First-principles data

PBEsol ΔSCF on r²SCAN+rVV10 geometries run on am-HfO2 with a surface OH concentration of 6.7 per nm², C atom (bonded to 3 H and O; one of 4 alike) of intact adsorbed Ti(OMe)4, surface coverage 0.84 nm⁻² (remark: its lab check passed, but had no case like this; one small patch, and a learned potential made the glass; a bond of the surface opens) finished: BE(C 1s) relative to E_vac of the surface prior to adsorption (single-line experimental calibration) = 290.50 eV
HSE06 ΔSCF on r²SCAN+rVV10 geometries run on β-Si3N4(10-10) termination carrying 4.5 NH2 + 4.5 NH per nm², C atom (bonded to 2 H, C and Zn; one of 2 alike) of intact adsorbed ZnEt2, surface coverage 0.76 nm⁻² (remark: its lab check passed, but had no case like this) finished: BE(C 1s) relative to E_vac of the surface prior to adsorption (single-line experimental calibration) = 287.64 eV